Calculated properties

orthorhombic disilicon dinitride oxide (No. 36), F–F defect pair (FO–FO), charge -1, spin 1/2, about Cs symmetry, nucleus: Si with 3 N at 1.77 to 1.80 Å and 2 F at 1.89 to 1.91 Å, with the most spin, mean of 2 alike by PBEsol on HSE06 geometries (remark: this charge is never the stable one) -> Voronoi spin population of the atom 0.242 electrons
α-molybdenum ditelluride, Pd-for-Mo substitution (PdMo) by G₀W₀@r2SCAN + r2SCAN+rVV10 relaxation energies (remark: not converged with the cell's size; less sure for a partly filled d or f shell; a charge may not be stable; not checked against measurements) -> double donor level (2+/1+) above Ev 0.07 eV
cubic carbon (No. 227), As–Be defect pair (AsC–BeC), charge state 0, total spin 1/2, approximate point group C3v by r2SCAN on HSE06 geometries -> net spin magnetization summed over all As sites 0.22 electrons, net spin magnetization summed over all Be sites 0.12 electrons, net spin magnetization summed over all C sites 0.67 electrons
NH2/NH-terminated β-Si3N4(0001) (6.0 NH2 nm⁻², 6.0 NH nm⁻²), reaction N-H* + VO(OiPr)3 → N-VO(OiPr)2* + iPrOH (first ligand exchange), in-plane supercell area 1.50 nm² by r2SCAN+rVV10 (remark: not checked against measurements) -> adsorption energy before reaction, E(adsorbed) − E(separated) -0.89 eV, E(separated products) − E(separated reactants) -0.10 eV, E(adsorbed products) − E(separated reactants), before desorption -0.56 eV, energy needed to release the adsorbed product into the gas phase 0.46 eV
an interstitial O2 molecule in amorphous In-Ga oxide (In:Ga = 1:5), at a site beside a void where it rests at charge 0 as a triplet O2 molecule, with O bonded to no metal, and O bonded to no metal by HISS (remark: a learned potential made the glass; not checked against measurements, and a related check on crystals missed; one site in one model) -> transition level (0/2-) below Ec 1.32 eV, acceptor level (0/1-) below Ec 1.66 eV, double acceptor level (1-/2-) below Ec 0.99 eV
wurtzite zinc oxide (No. 186), Sn–H defect pair (Sn_Zn–H_i), net spin moment: 1 μB for charge +2, 0 μB for charge +1 by HSE06 + one-dimensional multiphonon theory (remark: one charge is never the lowest (negative U); the pair isn't bound at some charges; such values missed their lab check badly, and real capture can be far faster) -> direct multiphonon-emission cross section for valence-band hole capture at 150 K, q = +1 7.7e-19 cm², direct multiphonon-emission cross section for valence-band hole capture at 450 K, q = +1 1.1e-17 cm², direct multiphonon hole capture coefficient at 300 K for the defect in charge state +1 4.4e-11 cm³/s, Ea(σp) near 300 K, q = +1 before capture 0.06 eV
dried a-SiO2 with strained, exposed Si atoms and 1.4 free OH groups per nm², C atom (bonded to H, 2 C and Hf; one of 10 alike) of intact adsorbed HfCp2Me2, adsorption density 0.69 nm⁻² by HSE06 ΔSCF on r2SCAN+rVV10 geometries (remark: its lab check passed, but had no case like this; one small patch, and a learned potential made the glass; the surface is metastable, as it has a lower form; partly dissociated, with a bond stretched by over 18%; at best metastable, as a reacted form is lower) -> C 1s binding energy (referenced to the vacuum level of the adsorbate-free surface, calibrated to one measured line) 291.56 eV
Si dangling bond (backed by three C) with the Si replaced by N, near the interface of Al2O3 on 4H-SiC(0001), 0.9 Å inside 4H-SiC from interface 1, Al2O3/4H-SiC on the (0001) Si face by DFT-HSE06 (remark: one site in one model; not checked against measurements) -> passivation reaction energy (negative if exothermic) exchanging atoms with N2 molecules and Si (Fermi level at mid-gap of 4H-SiC) 2.96 eV
HF2⁻ attack on the Si-Si bond of SiF3-SiH2BH3⁻ in water (cluster model of B-doped silicon), 3 further explicit waters, etchant at 1 mol/L by ωB97M-V/C-PCM//B3LYP-D4 (remark: this method missed its lab check; continuum solvation is poor at so high a charge) -> ΔGRC relative to isolated reactants (T = 25 °C) 36.7 kJ mol⁻¹, G(product complex) − G(separated reactants) at 25 °C -129.0 kJ mol⁻¹
reaction Ni(iPr-dad)2(g) + 2 SiH3N(CH3)2(g) → NiSi2(s) + 2 iPr-dad(g) + 2 CH3CN(g) + 6 H2(g), iPr-dad: 1,4-diisopropyl-1,4-diazabutadiene by optB88-vdW//rev-vdW-DF2 (remark: this method missed its lab check, putting depositions too far uphill) -> ΔEel for the reaction 3.29 eV, Gibbs free energy change at 200 °C for gaseous reactants and products each at 1 bar -2.22 eV, Gibbs free energy change at 300 °C for gaseous reactants and products each at 1 bar -3.17 eV, Gibbs free energy change at 400 °C for gaseous reactants and products each at 1 bar -4.13 eV
zinc-blende InP (F-43m), P on In's site next to P on In's site, charge +2, atom: In with 4 P at 2.53 to 2.65 Å, 4.1 Å from the defect by HSE06 ΔSCF on r2SCAN geometries (remark: such values missed their lab check, which had only other elements; one k-point can split like atoms by about 0.3 eV) -> In 3d binding energy shift with respect to the pristine bulk 0.74 eV
the aqueous cleavage of the Hf-O bond of Hf(OH)3-OAl(OH)2(H2O) (a cluster model of doped or mixed HfO2) by HF with H3O⁺, 3 further explicit waters, etchant at 1 mol/L, its parts already together, a path on which the metal first binds the new group by ωB97M-V/SMD//B3LYP-D4 (remark: this method missed its lab check; the metal has fewer neighbors than in many solids, so may react far more easily than its film; the metal may hold too few waters; ωB97M-V's barriers on metals are below measured ones; forms with a further bridge, which can be much lower, were left out) -> ΔG‡ component at 25 °C from the electronic energy in vacuum -27.0 kJ mol⁻¹, solvation part of ΔG_act (continuum model, T = 25 °C) 56.1 kJ mol⁻¹, zero-point component ΔE_ZPE of the Gibbs activation energy at 25 °C 11.2 kJ mol⁻¹, ΔH‡_thermal (25 °C, excl. ZPE) -5.4 kJ mol⁻¹, entropic contribution (−TΔS‡) to the Gibbs free energy of activation at 25 °C 11.2 kJ mol⁻¹
gas-phase abstraction Pt(MeCp)(CH3)3 + CF3 → Pt(MeCp)(CH2)(CH3)2 + CHF3 by ωB97X-D3(BJ) -> charge on Pt in the first product from Hirshfeld population analysis 0.49 e, C-H bond length in the second product (bond formed by the reaction) 1.10 Å, Mayer bond order of the new C-H bond in the second product 0.99, C Hirshfeld charge (product 2) 0.21 e
HfOF2 in the amorphous phase, reaction Hf* + 4 F* + 3 Zn(C2H5)2(g) → Hf vacancy + HfF(C2H5)3(g) + 3 ZnF(C2H5)(g) at a top Hf atom (originally bonded to 6 F), 1.39 nm² slab cell by rev-vdW-DF2//r2SCAN+rVV10 (remark: r2SCAN+rVV10 missed its lab check on which materials etch; one site of one small amorphous model) -> ΔE_rxn per atom removed (overall reaction) 5.74 eV
dissociation of adsorbed CH2OH into CHOH* and H* on Al-terminated Ni2Al3(10-11) by rev-vdW-DF2 -> C–H distance in the transition state, breaking bond 2.20 Å, ν_imag of the transition state (magnitude, slab frozen) 253 cm-1, net Bader charge of the adsorbate at the transition state -1.08 e, zero-point energy contribution to the forward activation barrier -0.17 eV
diamond cubic Si (Fd-3m), Pt on Si's site next to interstitial Si, net spin 1 μB at charge +1 and 0 μB at charge 0 by HISS (remark: it has rearranged away from the named sites; such values missed their lab check) -> lattice relaxation energy in charge state +1, starting from the relaxed structure of charge state 0 0.14 eV, Huang–Rhys factor in charge state +1, starting from the geometry of charge state 0 7.8, effective vibrational quantum ħΩ at charge +1 along the generalized coordinate Q between charge states +1 and 0 18 meV, lattice relaxation energy in charge state 0, starting from the relaxed structure of charge state +1 0.17 eV, Huang–Rhys factor in charge state 0, starting from the geometry of charge state +1 9.5, effective vibrational quantum ħΩ at charge 0 along the generalized coordinate Q between charge states +1 and 0 18 meV